Calculated properties

formula, space group, case, functional, remark, result
Nb9AuIn, "I4mm, tetragonal", -, r²SCAN, -, density 9.49 g/cm³; cohesive energy 5.85 eV/atom; states at Fermi level 0.775 per eV per atom
Ta5CoSi2, "I4/mcm, tetragonal", -, r²SCAN, -, volume 15.8 Å³ per atom
F-43m GaP(110) on P21 Te2O5(001), -, -, r²SCAN+rVV10 with HSE06 band edges, -, valence offset (film less substrate) 2.75 eV; conduction offset (film less substrate) 1.63 eV
zircon-type NbBO4(110) on a trigonal SrSb2O6(11-20) substrate, -, -, r²SCAN+rVV10 with HSE06 band edges, -, valence offset (film less substrate) 0.731 eV; conduction offset (film less substrate) 0.179 eV
trigonal MgCl2(0001) on a cubic Si(110) substrate, -, -, r²SCAN+rVV10, -, work of separation 0.141 J/m²; shortest distance across 3.49 Å; interface dipole -0.309 eV
"cubic PbSe(100) on a cubic LaP(100) substrate, lattice match 2", -, -, r²SCAN+rVV10 with HSE06 band edges, -, valence offset (film less substrate) -0.0777 eV; conduction offset (film less substrate) 0.159 eV
LuPS4 in bilayer form, -, -, r²SCAN+rVV10, -, normal stiffness 38.4 GPa/nm; shear stiffness 14.0 GPa/nm; gap between the layers' outermost nuclei 1.72 Å
hexagonal CdS(11-20) on a tetragonal HgI2(001) substrate, -, -, r²SCAN+rVV10, -, work of separation 0.171 J/m²; shortest distance across 3.50 Å; interface dipole 0.177 eV
ScB3, Pmma, -, r²SCAN, the crystal is unstable, energy given off on taking up solid Mg 2.12 eV per Mg atom
α-Mg3Sb2(0001) on an orthorhombic Sr2Nb2O7(010) substrate, -, -, r²SCAN+rVV10, -, work of separation 1.03 J/m²; shortest distance across 1.98 Å; interface dipole -0.0818 eV
Ta5Ga2N, I4/mmm, (103) surface, r²SCAN, -, work function 3.67 eV
TiGe2 on InP(110), -, -, r²SCAN with HSE06 band edges, this method failed a lab check: a barrier's change between two contacts on one III–V crystal; this method failed a lab check: a barrier's change between two nitrides or other such compounds on Si or Ge, electron barrier 0.192 eV; hole barrier 1.14 eV
Pm-3m KZnF3(100) on P4/nmm BaHfN2(001), -, -, r²SCAN+rVV10, -, work of separation 2.69 J/m²; shortest distance across 1.97 Å; interface dipole 2.52 eV
MAX-phase Ti2AlN(0001) on a trigonal MgBr2(0001) substrate, -, -, r²SCAN+rVV10, this method failed a lab check: work of separation, work of separation 0.216 J/m²
cubic TiN(100) on a cubic BaTe(100) substrate, -, -, r²SCAN+rVV10, this method failed a lab check: work of separation, work of separation 0.585 J/m²
orthorhombic CaZrO3(010) contacted by L12 NbIr3(100), -, -, r²SCAN+rVV10 with HSE06 band edges, this method failed a lab check: a barrier's change between two metals on one substrate, electron barrier 2.05 eV; hole barrier 3.58 eV